DFT results

NiF₂(110) surface, reaction Ni(acac)* + F* → Ni vacancy + NiF(acac)(g) at a top Ni atom (originally bonded to 5 F), cell area 1.20 nm²
functional: RPBE//r²SCAN+rVV10
remark: not checked against measurements
energy required for desorption of the etch product: 1.96 eV

surface site with coordination number 5 on α-AlF₃(011̄2), reaction Al(HCOO)* + 2 F* → Al vacancy + AlF2(HCOO)(g) at a top Al atom (originally bonded to 5 F), cell area 1.92 nm²
functional: ωB97M-V//r²SCAN+rVV10
remark: not checked against measurements
energy required for desorption of the etch product: 6.26 eV

clean MgO(100), reaction Mg(hfac)2* + 2 H* (on O) → Mg vacancy holding 2 H + Mg(hfac)2(g) at a top Mg atom (originally bonded to 5 O), cell area 1.41 nm²
functional: rev-vdW-DF2//r²SCAN+rVV10
remark: not checked against measurements; a state may be metastable; crowded by its periodic images
energy required for desorption of the etch product: 2.51 eV

NiCl2(10-14), reaction Ni(CH3COO)* + Cl* → Ni vacancy + NiCl(CH3COO)(g) at a top Ni atom (originally bonded to 5 Cl), 1.44 nm² cell
functional: RPBE//r²SCAN+rVV10
remark: not checked against measurements
energy required for desorption of the etch product: 1.15 eV

fluorinated (1̄11) facet of m-HfO₂ carrying 18.3 F per square nanometre, reaction HfBr2* + 2 F* → Hf vacancy + HfF2Br2(g) at a top Hf atom (originally bonded to already come out onto the surface, 6.3 Å from its site, and has 6 F), 1.31 nm² cell of a rebuilt version of the surface
functional: RPBE//r²SCAN+rVV10
remark: not checked against measurements; the surface has many rebuilt forms, and lower ones may exist; the surface is metastable, as it has a lower form
energy required for desorption of the etch product: 1.13 eV

bare monoclinic HfO2(-111), reaction Hf(OiPr)4* + 4 H* (on O) → Hf vacancy holding 4 H + Hf(OiPr)4(g) at a top Hf atom (originally bonded to 6 O), 1.31 nm² cell
functional: HSE06-D3(BJ)//r²SCAN+rVV10
remark: not checked against measurements; crowded by its periodic images; the last uptake includes an O atom's return to its site
energy required for desorption of the etch product: 4.73 eV

fluorinated β-Ga₂O₃ (010) surface with an F coverage of 11.6 nm⁻², reaction Ga(N2H4)2* + 3 F* → Ga vacancy + GaF3(N2H4)2(g) at a top Ga atom (originally bonded to 3 F and 2 O), cell area 1.37 nm²
functional: HSE06-D3(BJ)//r²SCAN+rVV10
remark: not checked against measurements; a state may be metastable; the surface is metastable, as it has a lower form
energy required for desorption of the etch product: 5.09 eV

(100) surface of β-ZrF₄, reaction Zr(OCH3)2* + 2 F* → Zr vacancy + ZrF2(OCH3)2(g) at a top Zr atom (originally bonded to 6 F), cell area 1.54 nm²
functional: HSE06-D3(BJ)//r²SCAN+rVV10
remark: not checked against measurements; a state may be metastable
energy required for desorption of the etch product: 3.66 eV

LaF₃(0001) surface, reaction LaCl3* → La vacancy + LaCl3(g) at a top La atom (originally bonded to 9 F), cell area 1.33 nm²
functional: RPBE//r²SCAN+rVV10
remark: not checked against measurements
energy required for desorption of the etch product: 3.08 eV

fluorinated alpha-Al₂O₃(0001), 10.2 F/nm², reaction Al(C2H5)3* → Al vacancy + Al(C2H5)3(g) at a top Al atom (originally bonded to 3 F and 3 O), 1.37 nm² cell of a rebuilt version of the surface
functional: r²SCAN+rVV10
remark: not checked against measurements; a state may be metastable; the starting site has a lower form; the surface has many rebuilt forms, and lower ones may exist
energy required for desorption of the etch product: 3.50 eV

(100) surface of β-ZrF₄, reaction Zr(THF)2* + 4 F* → Zr vacancy + ZrF4(THF)2(g) at a top Zr atom (originally bonded to 6 F), cell area 1.54 nm²
functional: RPBE//r²SCAN+rVV10
remark: not checked against measurements
energy required for desorption of the etch product: -0.25 eV

adsorbate-free wurtzite ZnO(101̄0), reaction ZnCl2(NH3)* + 2 H* (on O) → Zn vacancy holding 2 H + ZnCl2(NH3)(g) at a top Zn atom (originally bonded to 3 O), cell area 1.34 nm²
functional: RPBE//r²SCAN+rVV10
remark: not checked against measurements; a state may be metastable
energy required for desorption of the etch product: 1.79 eV